Calculated properties

formula, symmetry, system, theory, remark, energetic preference for the best step site over the best terrace site (positive for accumulation at steps) [eV], "ΔE_step per unit step length (Ru, terrace → step) [meV/Å]", log₁₀(θ_step/θ_terrace) for the most favorable step and terrace sites in the dilute Boltzmann limit at 25 °C, log₁₀(θ_step/θ_terrace) for the most favorable step and terrace sites in the dilute Boltzmann limit at 200 °C, log₁₀(θ_step/θ_terrace) for the most favorable step and terrace sites in the dilute Boltzmann limit at 400 °C
copper, Fm-3m, "ruthenium as a solute on the (100) face, surface: vicinal (9 -1 1) (no reconstruction), step-edge direction: [011], terrace width: 11.4 Å, coverage: 1 Ru per 7.6 Å of step", RPBE on rescaled PBEsol geometries, not checked against measurements; relaxed with another moment than this method's, 0.40, -52, 6.8, 4.3, 3.0